Simulation summary

1. gas-phase reaction Fe(CO)4(NH3) → Fe(CO)3(NH3) + CO: PBE0-D3(BJ) reactant Fe-C distance to the leaving group 1.786 Å, total Mayer-Wiberg bond order to the leaving ligand 0.82, relaxed force constant of the breaking bond 279 N/m, Bader charge of the leaving ligand in the reactant -0.26 e, ΔE_elec for dissociation into unrelaxed fragments 222 kJ mol⁻¹